Simulation summary

We ran r2SCAN with HSE06 band edges on crystalline V3Sc on amorphous Al2O3 (remark: a learned potential made the glass; doubtful) and found that its Schottky barrier to the valence band is 4.919 eV.